First-principles data

HSE06 hybrid DFT run on H interstitial in amorphous InGaZnO4, 168-atom model no. 2, EF = E_CBM, chemical potential from ½H2 (remark: a learned potential made the glass; not checked against measurements) finished: ΔEf of the most stable configuration among the sites, q = +1 = -0.91 eV, formation energy at the most stable site in charge state -1 (hydride only at charge -1) = 0.68 eV, E_form at the most stable site (OH beside 2 trapped e⁻, q = -1) = 0.50 eV